Crystal & System & Method & Remark & Core-level N 1s binding-energy shift (relative to N bonded to H and 2 C in gaseous HNMe2) [eV] & Initial-state part of the N 1s shift (relative to N bonded to H and 2 C in gaseous HNMe2) [eV] & Final-state (screening) part of the N 1s shift (relative to N bonded to H and 2 C in gaseous HNMe2) [eV] \\
\hline
(101) facet of SiO$_{2}$ in the α-cristobalite phase capped with 4.9 F per nm² & N atom (bonded to H and 2 C, and to Si of the surface) of intact adsorbed HNMe2, adsorbed at a surface density of 0.61 × 10¹⁴ per cm² & r2SCAN ΔSCF on r2SCAN+rVV10 geometries & not checked against measurements & 2.12 & 3.21 & -1.09 \\